Computed values

compound & space group & theory & reflectance at 450 nm [%] & reflectance at 550 nm [%] & reflectance at 633 nm [%] & reflectance at 650 nm [%] \\
\hline
La4Ni3Au & Pmm2 & r2SCAN & 53 & 54 & 56 & 57 \\